Simulation summary

| crystal | system | method | remark | C_Q(¹⁷O) [MHz] |
|---|---|---|---|---|
| low-density a-InGaZnO4 model with ρ = 5.24 g·cm⁻³ | O atom (bonded to 1 In, 1 Ga and 1 Zn; 3.54 Å from the defect) at an O vacancy holding one H (charge -1; as H on metal; the missing O was bonded to 2 Ga and 2 Zn; nearest metals Ga at 1.8 Å, Zn at 2.5 Å, Ga at 2.9 Å, In at 3.3 Å and Zn at 3.5 Å) | LAK on r²SCAN geometries | such values missed their lab check; a learned potential made the glass; it may ionize in a larger cell; metals trap two of the electrons, and in HSE06 such forms are almost never as stable as charge +1; includes a lasting rearrangement of the glass | 3.98 |